Simulation summary

(100)-oriented Cd2HgS2Te surface (space group #44), 12.9 Å thick film | PBEsol | IP: 5.48 eV
(110)-oriented Rb2VF2Cl4 surface (space group #12), 11.2 Å thick film | PBEsol | IP: 5.48 eV
(100)-oriented LaAgOSe surface (space group #129), 8.2 Å thick film | r2SCAN | IP: 3.79 eV
(11-20)-oriented In5N4P surface (space group #160), 7.2 Å thick film | PBEsol | IP: 5.09 eV
(001)-oriented Hg3ZrSe2Br6 surface (space group #14), 20.3 Å thick film | r2SCAN | IP: 6.17 eV
(100)-oriented KBH4 surface (space group #137), 9.3 Å thick film | SG4 | IP: 6.33 eV
(001)-oriented orthorhombic perovskite YInO3 surface, 8.2 Å thick film | SG4 | IP: 5.77 eV
CaF2 (calcium fluoride) (space group #225), (311) facet, 8.2 Å thick film | HSEsol | IP: 8.52 eV; vs experiment: CaF2 (Fm-3m): ionisation energy = 11.96 eV (printed as work function, counted from valence band top)
Cd2Zn3S5 (cadmium zinc sulfide) (space group #5), (100) facet, 13.2 Å thick film | PBEsol | IP: 5.69 eV
(110)-oriented fergusonite LaNbO4 surface (space group #15), 14.6 Å thick film | PBEsol | IP: 4.95 eV
(010)-oriented YbH2O2Cl surface (space group #11), 3.5 Å thick film | HSE06 | IP: 7.25 eV
(001)-oriented Pb3Sn2SeTe4 surface (space group #139), 15.8 Å thick film | r²SCAN+rVV10 | IP: 4.06 eV
BaTaRhO6 (barium tantalum rhodium oxide) (space group #149), (11-20) facet, 7.9 Å thick film | r2SCAN | IP: 5.94 eV
SrAg2Te2 (space group C2/c), (110) surface, 9.7 Å film | PBEsol | IP: 4.45 eV
AlBiS2 (aluminum bismuth sulfide) (space group #13), (110) facet, 9.6 Å thick film | TASK | IP: 5.39 eV
MgS2 (magnesium sulfide) (space group #166), (11-20) facet, 5.9 Å thick film | r2SCAN | IP: 5.00 eV
TiS2 (titanium sulfide) (space group #186), two-dimensional structure, N = 3 layers | r2SCAN (remark: doubtful) | IP: 6.02 eV
YHOSe (space group P21/m), (100) surface, 5.1 Å film | HISS | IP: 6.24 eV
GeSiS3 (space group P21/c), sheet, 2 layers | HSE06 | IP: 6.35 eV
BaSrMgAs2 (barium strontium magnesium arsenide) (space group #36), (100) facet, 9.0 Å thick film | HISS+SOC | IP: 3.83 eV
GaAlP2 (gallium aluminum phosphide) (space group #11), (001) facet, 19.3 Å thick film | HISS | IP: 5.43 eV
(100)-oriented Al3BP3As surface (space group #25), 9.2 Å thick film | r2SCAN | IP: 5.37 eV
(010)-oriented Cu2HgSiS3Se surface (space group #8), 3.9 Å thick film | HSE06 | IP: 6.37 eV
(100)-oriented Al2BP3 surface (space group #44), 5.4 Å thick film | r²SCAN+D3(BJ) | IP: 5.63 eV
KSnH (potassium tin hydride) (space group #11), (010) facet, 6.9 Å thick film | sX-LDA | IP: 3.06 eV
TaAlN2 (tantalum aluminum nitride) (space group #156), (11-20) facet, 4.7 Å thick film | r2SCAN | IP: 3.27 eV
(010)-oriented Cd3Se2Te surface (space group #44), 6.6 Å thick film | r2SCAN | IP: 5.51 eV
Cd2HgTe3 (cadmium mercury telluride), (010)-oriented slab, ≈14-Å-thick layer, film plane {110} in the underlying cubic frame | HSE06 | IP: 5.48 eV
(001)-oriented intermetallic Sr2Sn surface (space group #62), 15.0 Å thick film | HSEsol | IP: 2.67 eV
Rb3AuI2 (rubidium gold iodide) (space group #139), (100) facet, 5.1 Å thick film | WC | IP: 4.86 eV
Cd4ZnSSe4 (space group R3m), (11-20) surface, 6.3 Å film | LDA | IP: 5.81 eV
Cu2InAlTe4 (copper indium aluminum telluride) (space group #82), (100) facet, 12.2 Å thick film | r2SCAN | IP: 4.87 eV